First-principles data

When intact adsorbed benzaldehyde on amorphous SiO2 with 4.1 Si-CH3 per nm² (coverage 0.69 per nm²) is calculated with r²SCAN on r²SCAN+rVV10 geometries (remark: one small patch, and a learned potential made the glass; at best metastable, as a reacted form is lower), the vacuum-level shift upon adsorption (vs. the adsorbate-free surface) is -0.16 eV.